crystal & system & functional & remark & initial-state zinc 1s core-electron binding energy minus its mean value in the film without defects [eV] & initial-state contribution to the Zn 1s binding energy shift, referenced to the same atom with no defect present [eV] \\
\hline
amorphous oxide with a metal composition of In:Ga:Zn = 1:3:6 & Zn atom (bonded to 4 O; 3.45 Å from the defect) at an O vacancy holding two H (charge 0; as two H on metals; the missing O was bonded to 3 In and 1 Zn; nearest metals Zn at 2.3 Å, In at 2.3 Å, In at 2.4 Å, In at 2.5 Å and In at 3.0 Å) & DFT-r2SCAN & not checked against measurements; a learned potential made the glass; with the core hole its sign may differ & 0.17 & -0.07 \\
a-InGaZnO$_4$ & Zn atom (bonded to 4 O; 3.77 Å from the defect) at an O vacancy with one H 2.7 Å away (charge -1; as H on metal; the missing O was bonded to 1 In and 2 Zn; the metals nearest to the vacant site are Zn at 1.2 Å, Zn at 1.8 Å, In at 2.3 Å, Ga at 2.9 Å and Ga at 2.9 Å) & DFT-r2SCAN & not checked against measurements; a learned potential made the glass; metals trap two of the electrons, and in HSE06 such forms are almost never as stable as charge +1; without the cell's charged background, about 0.2 eV higher per unit of positive charge; with the core hole its sign may differ & 0.01 & -0.04 \\
amorphous In-Zn oxide (In:Zn = 1:3) & Zn atom (bonded to 5 O; 2.73 Å from the defect) at an O vacancy with one H 2.2 Å away (charge -1; as H on metal; the missing O was bonded to 1 In and 3 Zn; the metals nearest to the vacant site are Zn at 1.6 Å, In at 1.9 Å, Zn at 2.1 Å, Zn at 2.2 Å and Zn at 3.2 Å) & DFT-r2SCAN & not checked against measurements; a learned potential made the glass; the structure isn't a minimum in HSE06; it may ionize in a larger cell; metals trap two of the electrons, and in HSE06 such forms are almost never as stable as charge +1; without the cell's charged background, about 0.2 eV higher per unit of positive charge; with the core hole its sign may differ & -0.21 & -0.04 \\
a-Ga-Zn-O (cation ratio Ga:Zn = 1:5) & Zn atom (bonded to 4 O; 3.32 Å from the defect) at an O vacancy holding one H (charge +1; as H on metal; the missing O was bonded to 2 Ga and 1 Zn; nearest metals Ga at 1.9 Å, Ga at 2.0 Å, Zn at 2.6 Å, Zn at 3.0 Å and Zn at 3.4 Å) & DFT-r2SCAN & not checked against measurements; a learned potential made the glass; without the cell's charged background, about 0.2 eV higher per unit of positive charge; with the core hole its sign may differ & 0.27 & 0.12 \\
amorphous oxide with a metal composition of In:Ga:Zn = 2:1:3 & Zn atom (with a share of the trapped electrons; neighbours O at 1.98, 2.02 and 2.11 Å; nearest metal In at 2.62 Å; 1.27 Å from the defect) at an O vacancy (charge 0; the missing O was bonded to 2 In and 1 Zn; nearest metals Zn at 1.3 Å, In at 2.1 Å, In at 2.2 Å, Ga at 2.9 Å and Ga at 3.0 Å) & DFT-r2SCAN & not checked against measurements; a learned potential made the glass; with the core hole its sign may differ & 1.06 & 0.57 \\
amorphous oxide with a metal composition of In:Ga:Zn = 1:1:2 & Zn atom (bonded to 4 O; 3.07 Å from the defect) at interstitial H (charge +1; as a hydroxyl; nearest metals Zn at 2.4 Å, Zn at 2.6 Å, Zn at 2.8 Å, Ga at 2.9 Å and In at 3.0 Å) & DFT-r2SCAN & not checked against measurements; a learned potential made the glass; includes a lasting rearrangement of the glass; without the cell's charged background, about 0.2 eV higher per unit of positive charge; with the core hole its sign may differ & -0.27 & -0.39 \\
amorphous Ga-Zn oxide (Ga:Zn = 2:1) & Zn atom (bonded to 4 O; to 5 O without the defect; 2.79 Å from the defect) at an O vacancy (charge +2; the missing O was bonded to 2 Ga and 1 Zn; nearest metals Ga at 2.1 Å, Zn at 2.1 Å, Ga at 2.5 Å, Zn at 2.8 Å and Ga at 3.1 Å) & DFT-r2SCAN & not checked against measurements; a learned potential made the glass; includes a lasting rearrangement of the glass; without the cell's charged background, about 0.2 eV higher per unit of positive charge; with the core hole its sign may differ & 0.08 & 0.21 \\
a-Ga-Zn-O (cation ratio Ga:Zn = 1:2) & Zn atom (with a share of the trapped electrons; neighbours O at 1.97, 2.05 and 2.22 Å; nearest metal Zn at 2.34 Å; 2.39 Å from the defect) at interstitial H (charge -1; as a hydroxyl; nearest metals Zn at 2.2 Å, Zn at 2.4 Å, Zn at 2.4 Å, Zn at 2.4 Å and Zn at 2.7 Å) & DFT-r2SCAN & not checked against measurements; a learned potential made the glass; metals trap two of the electrons, and in HSE06 such forms are almost never as stable as charge +1; includes a lasting rearrangement of the glass; without the cell's charged background, about 0.2 eV higher per unit of positive charge; with the core hole its sign may differ & 0.32 & -0.17 \\